- Ho2Mn2O7 (P21): r²SCAN+U rigidity modulus 99 GPa, Young's modulus 254 GPa
- trigonal InAsS (P3m1, No. 156): optB86b-vdW magnetic moment 0.0 μB/atom